Computed values

Within RPBE//rev-vdW-DF2, Mo(CO)2(NO)* → Mo(CO)2* + NO* on Mo(111) (remark: this method puts whole depositions too far uphill) is found to have a reaction energy (each species adsorbed separately) of 0.05 eV.

Within HSE06-D3(BJ)//r2SCAN+rVV10, the reaction SiH2CH3* + H* → SiH2* + CH4(g) (elimination from an adsorbed fragment; the group's CH3 leaves with the other site's H) at neighbouring atoms of two dimers in one row (Si-SiH2CH3 and Si-H) on otherwise H-terminated Si(001)-(2×1) (in-plane supercell area 2.36 nm²) (remark: not checked against measurements) is found to have a reaction energy (to the separated products, at the best site found) of 1.02 eV.

Within HSE06-D3(BJ)//r2SCAN+rVV10, the reaction Ru(tmm)(CO)3 → Ru(tmm)(CO)2* + CO (Ru(tmm)(CO)3 = tricarbonyl(trimethylenemethane)ruthenium) at a full inhibitor layer of trimethoxy(propyl)silane (bound by Si(nPr)(OMe)3 + H* → SiC5H13O2* + CH4O; 2.8 per nm²), less one molecule per cell, on amorphous SiO2 surface with an OH density of 4.1 nm⁻² (in-plane cell area 1.45 nm²) (remark: not checked against measurements; one patch of a glass that a learned potential made; the separated products may be too high; the slab has a lower form) is found to have a reaction energy (from the separated reactants to the separated products) of 0.73 eV.

Within r2SCAN+rVV10//rev-vdW-DF2, the surface dissociation step CH3N(CH3)CCH2* + * → CH3N(CH3)CCH* + H* on Al/Ni-terminated NiAl(110) (remark: not checked against measurements) is found to have a reaction energy (each species adsorbed separately) of 0.08 eV.